Computed values

| crystal | symmetry | system | method | remark | E_surf [J/m²] | experiment |
|---|---|---|---|---|---|---|
| rhombohedral In5P3As2 | No. 160 | (11-20) slab, t_film = 8.4 Å | PBEsol | - | 0.60 | - |
| orthorhombic CdZn2S2Se | No. 44 | (100) slab, t_film = 6.0 Å | PBE+D4 | doubtful: it includes the strain energy of another functional's geometry | 0.57 | - |
| rhombohedral MgZnO2 | No. 166 | (11-20) slab, t_film = 4.5 Å | PBE+D3 | doubtful: it includes the strain energy of another functional's geometry | 2.37 | - |
| trigonal Pb3STe2 | No. 164 | (10-10) slab, t_film = 3.9 Å | PET-MAD-S 1.6 (machine-learned potential) | - | 0.46 | - |
| rhombohedral Ba2ScTaS6 | No. 148 | (11-20) slab, t_film = 3.5 Å | PBE | - | 0.74 | - |
| rhombohedral Ti4C3N | No. 166 | (11-20) slab, t_film = 4.5 Å | r2SCAN | doubtful: it includes the strain energy of another functional's geometry | 3.86 | - |
| TaNi3 | Pmmn | (100) surface, 8.5 Å film | LDA | doubtful: it includes the strain energy of another functional's geometry | 2.97 | - |
| 2H-GaAs | - | (10-10) slab, t_film = 14.0 Å | PBEsol | doubtful: it includes the strain energy of another functional's geometry | 0.59 | GaAs (F-43m): surface energy 0.76 J/m² (single crystal, (110) face, double cantilever beam) |
| AlB2-type YSi2 | - | (11-20) slab, t_film = 8.1 Å | WC | doubtful: it includes the strain energy of another functional's geometry | 0.78 | - |
| NiAl | Pmmn | (001) surface, 20.4 Å film | PET-OMat-S (machine-learned potential) | - | 1.20 | - |
| monoclinic In2Ge2O7 | - | (110) slab, t_film = 5.2 Å | MACE-MPA-0 (machine-learned potential) | - | 0.79 | - |
| rhombohedral LiMoC2 | No. 166 | (11-20) slab, t_film = 9.2 Å | PBEsol | - | 1.27 | - |
| orthorhombic W2MoGe2Si4 | No. 42 | (100) slab, t_film = 6.9 Å | r²SCAN+SOC | doubtful: it includes the strain energy of another functional's geometry | 2.13 | - |
| rhombohedral Ga2NAs | No. 160 | (11-20) slab, t_film = 7.2 Å | PBE | doubtful: it includes the strain energy of another functional's geometry | 0.10 | - |
| tetragonal WMo2 | No. 139 | (110) slab, t_film = 11.1 Å | EAM (force field) | - | 2.32 | - |
| orthorhombic ReCoB | No. 62 | (100) slab, t_film = 8.3 Å | SevenNet-l3i5 (machine-learned potential) | - | 3.27 | - |
| Cu | Fm-3m | (001) surface, 3.6 Å film | PBEsol | - | 1.79 | Cu (Fm-3m): mean surface energy 1.725 J/m² (crystal-vapour) |
| NaCl-type CdSe | - | (001) slab, t_film = 8.6 Å | PW91 | doubtful: it includes the strain energy of another functional's geometry | 0.25 | - |
| L10 NiZn | P4/mmm | (110) surface, 7.7 Å film | PET-MAD-S 1.6 (machine-learned potential) | - | 1.83 | - |
| Cu2O | Pn-3m | (111) surface, 4.8 Å film | LDA | - | 1.08 | - |
| trigonal PbSiGe2 | No. 156 | (11-20) slab, t_film = 4.2 Å | PET-OMat-S (machine-learned potential) | - | 0.55 | - |
| TiMoSi4 | F222 | (110) surface, 6.0 Å film | MACE-MPA-0 (machine-learned potential) | - | 2.35 | - |
| tetragonal InLiO | No. 123 | (110) slab, t_film = 8.3 Å | MACE-MPA-0 (machine-learned potential) | - | 0.57 | - |
| cubic MgO | No. 225 | (110) slab, t_film = 19.3 Å | r2SCAN | - | 2.48 | MgO (Fm-3m): mean surface energy 1.04 J/m² (total surface energy, extrapolated to 0 K, heat of solution) |
| β-brass (CuZn) | - | (110) slab, t_film = 8.2 Å | optB88-vdW | - | 1.61 | - |
| matlockite-type BaFCl | No. 129 | (100) slab, t_film = 4.3 Å | PET-MAD-S 1.6 (machine-learned potential) | - | 0.40 | - |
| marcasite-type FeP2 | Pnnm | (010) surface, 11.3 Å film | r2SCAN | doubtful | 1.82 | - |
| orthorhombic HfPdSi | No. 62 | (010) slab, t_film = 7.8 Å | PBE | - | 2.25 | - |
| orthorhombic GeTiO4 | No. 65 | (100) slab, t_film = 9.6 Å | PBEsol | - | 0.76 | - |
| trigonal ScInGa2O6 | No. 164 | (10-10) slab, t_film = 8.6 Å | SevenNet-l3i5 (machine-learned potential) | - | 0.91 | - |
| Cd3ZnS2Se2 | R3m | (11-20) surface, 10.3 Å film | PBEsol | - | 0.30 | - |
| δ-H4NBr | - | (110) slab, t_film = 8.4 Å | r2SCAN | - | 0.21 | - |